| Crystal | Case | Theory | Remark | Result |
|---|---|---|---|---|
| amorphous HfO2 with 6.7 F per nm² | reaction Mo(CO)6 → Mo(CO)5* + CO, 1.19 nm² cell | r2SCAN+rVV10 | one patch of a glass that a learned potential made; the slab has a lower form | Mo–F separation at the saddle point for the bond that forms 2.62 angstrom; d$_{TS}$(Mo–C) of the bond cleaved in the reaction 2.75 angstrom; lower bound on the imaginary frequency along the reaction coordinate at the transition state 149 cm^-1; zero-point energy correction to the transition-state energy relative to the separated reactants -0.01 eV |
| amorphous Al$_{2}$O$_{3}$ surface with 7.2 F atoms per nm² | reaction MoCl5 → MoCl4* + Cl*, 1.11 nm² of surface per supercell | r2SCAN+rVV10 | one patch of a glass that a learned potential made; the saddle may be that of another motion; the slab has a lower form | Mo–F separation at the saddle point for the bond that forms 2.11 angstrom; Cl–Al separation at the saddle point for the bond that forms 2.31 angstrom; d$_{TS}$(Mo–Cl) of the bond cleaved in the reaction 3.90 angstrom; lower bound on the imaginary frequency along the reaction coordinate at the transition state 24 cm^-1 |